Calculated properties

r²SCAN gives Al$_{16}$Co$_7$Ti$_6$ (space group Fm$\bar{3}$m) an E$_{form}$ of -0.5 eV per atom.
r²SCAN+rVV10 predicts that ScAl3N4 (space group Cm) has an E$_{form}$ of -1.7 eV per atom.
r²SCAN predicts that PrRbB$_{12}$O (space group Imm2) (treated as non-magnetic) has an E$_{form}$ of -0.5 eV per atom.
r²SCAN+rVV10 predicts that SnGaCa$_2$N (space group P2$_1$/m) has an E$_{form}$ of -0.8 eV per atom.
HSE06 gives ScLa$_3$O$_6$ (space group Ia$\bar{3}$) an E$_{form}$ of -3.5 eV per atom.
r²SCAN+rVV10 predicts that Sr$_2$PBr (space group R$\bar{3}$m) has an E$_{form}$ of -1.8 eV per atom.
r²SCAN predicts that PbZn2GeN4 (space group Pmn2_1) has an E$_{form}$ of 0.0 eV per atom.
r²SCAN predicts that Ag$_2$Mg$_3$Ca (space group P6/mmm) has an E$_{form}$ of -0.2 eV per atom.
r²SCAN+D4 predicts that ThH16F32N16O48Xe15 (space group Cm) has an E$_{form}$ of -0.7 eV per atom.
HSE06 predicts that LaBa$_2$SbO$_6$ (space group R$\bar{3}$) has an E$_{form}$ of -2.7 eV per atom.
r²SCAN+rVV10 gives Mo$_2$FeAgO$_8$ (space group P2/c) an E$_{form}$ of -1.8 eV per atom.
HSE06 gives bismuth oxide (Bi$_2$O$_3$) (space group Pccn) an E$_{form}$ of -1.1 eV per atom. In the lab, Bi2O3 (P21/c) shows a formation enthalpy of -570.7 kJ/mol (298 K).
r²SCAN+U predicts that VAl$_{15}$Cu$_8$O$_{32}$ (space group C2/m) has an E$_{form}$ of -2.6 eV per atom.
r²SCAN gives Sr3(AsO4)2 (space group R-3c) (no spin) an E$_{form}$ of -2.5 eV per atom. Experimentally, Sr3(AsO4)2 (R-3m) has a formation enthalpy of -3317.1 kJ/mol (298 K).
r²SCAN+rVV10 predicts that Zr$_2$Cs$_3$I$_9$ (space group P6$_3$/mmc) has an E$_{form}$ of -1.4 eV per atom.
r²SCAN+rVV10 predicts that SiAsS (space group P$\bar{1}$) has an E$_{form}$ of -0.4 eV per atom.
HSE06 gives CuBe2GaS4 (space group I-42m) an E$_{form}$ of -0.9 eV per atom.
HSE06+D3 predicts that SiF4 (space group I-43m) has an E$_{form}$ of -3.3 eV per atom.
r²SCAN gives SnLiTe$_2$ (space group R$\bar{3}$m) an E$_{form}$ of -0.6 eV per atom.
r²SCAN gives ordered Sn$_{0.25}$Ge$_{0.5}$Si$_{0.25}$ (space group I$\bar{4}$2d) an E$_{form}$ of 0.0 eV per atom.
r²SCAN predicts that HgCu$_2$SiSe$_2$S$_2$ (space group C2) has an E$_{form}$ of -0.4 eV per atom.
r²SCAN predicts that Li60Ta11AsO60 (space group C2/m) has an E$_{form}$ of -2.5 eV per atom.
r²SCAN predicts that Zr$_{15}$SiO$_{32}$ (space group P1) has an E$_{form}$ of -3.6 eV per atom.
r²SCAN+rVV10 predicts that Dy$_5$GeSe$_4$ (space group I4/m) has an E$_{form}$ of -1.9 eV per atom.